DFT results

Q: What does DFT (PBE) give for ErCo2B2 (space group P-1)?
A: The volume is 11.6 Å^3/atom.

Q: What does r2SCAN+U+rVV10 give for NaY6CoI12 (space group R-3)?
A: The E_f is -1.37 eV atom⁻¹.

Q: What does r2SCAN meta-GGA give for InMgSe2 (space group I-4, #82)?
A: The electronic dielectric permittivity ε_el (r2SCAN meta-GGA) is 6.62.

Task: estimate the r2SCAN meta-GGA result for EuLi2GeS4 (space group I-42m, #121).
Answer: bulk modulus B 45 GPa

Task: estimate the r2SCAN meta-GGA result for NaBaBO3 (space group C2/m).
Answer: calculated density 4.50 g/cc and atomization energy per atom 5.71 eV atom⁻¹

Task: estimate the r2SCAN+rVV10 result for Sr2C6(CO3)I2 (space group Amm2).
Answer: calculated direct band gap 0.08 eV

Task: estimate the r2SCAN meta-GGA result for Co3Te8 (space group R-3, #148).
Answer: calculated density 7.70 g/cc, energy relative to competing phases 39 meV/atom, atomization energy per atom 3.04 eV atom⁻¹ and total DOS at the Fermi energy 0.18 per eV per atom

Task: estimate the HSE06 hybrid DFT result for TlBr (space group Cmcm).
Answer: calculated E_gap 2.63 eV
Experiment gives TlBr (Pm-3m) a band gap of 2.8 eV.

Task: estimate the r2SCAN meta-GGA result for YLa2Na3Ge3 (space group Amm2, #38).
Answer: E_f -0.55 eV atom⁻¹

Task: estimate the r2SCAN meta-GGA result for Nb3CsS6 (space group P63/mcm, #193).
Answer: maximum local magnetic moment 0.13 μB, magnetization 0.03 T and absolute value of the spin polarization at E_F 32 %

Q: What does r2SCAN+U give for delafossite CuCoO2 (space group R-3m)?
A: The calculated density is 6.54 g/cc and the energy relative to competing phases is -10 meV/atom.

Q: What does r2SCAN meta-GGA give for Sr2NaNI2 (space group P-3m1, #164)?
A: The volume is 28.6 Å^3/atom.

Q: What does r2SCAN+rVV10 give for Ni2Th2I (space group P63/mmc, #194)?
A: The E_f is -0.65 eV atom⁻¹.

Task: estimate the DFT (PBE) result for MgNb2Co3Sb3 (space group P3m1).
Answer: calculated density 7.75 g/cc, energy relative to competing phases -106 meV/atom, atomization energy per atom 4.65 eV atom⁻¹ and total DOS at the Fermi energy 0.23 per eV per atom

Task: estimate the r2SCAN meta-GGA result for Pt2ScLu (space group Fm-3m, #225).
Answer: E_f -1.31 eV atom⁻¹

Task: estimate the HSE06 hybrid DFT result for LiCaAlF6 (lithium calcium aluminium fluoride) (space group P42nm, #102).
Answer: E_f -3.69 eV atom⁻¹

Task: estimate the r2SCAN meta-GGA result for SnInNaS4 (space group Pmma, #51).
Answer: total magnetic moment per atom 0.00 μ_B/atom

Task: estimate the DFT (PBE) result for FeErSi (space group P4/nmm, #129) (remark: 4f moments left out).
Answer: total magnetic moment per atom 0.00 μ_B/atom

Q: What does r2SCAN+U+rVV10 give for Mn2KCl6 (space group I-42m, #121)?
A: The calculated E_gap is 0.00 eV.

Q: What does r2SCAN meta-GGA give for Zn5Os (space group P63/mmc, #194)?
A: The E_f is 0.09 eV atom⁻¹.

Q: What does r2SCAN+rVV10 give for Al3AsO6 (space group P21/m, #11)?
A: The E_f is -2.79 eV atom⁻¹.

Q: What does r2SCAN+rVV10 give for Cs2CuCoC6N6 (space group Fm-3m, #225)?
A: The bulk modulus B is 50 GPa.

Task: estimate the r2SCAN meta-GGA result for MnFeSn4 (space group P4/nbm).
Answer: E_f 0.07 eV atom⁻¹

Task: estimate the HSE06 hybrid DFT result for TlCa2LuO5 (space group C2/m).
Answer: calculated E_gap 2.85 eV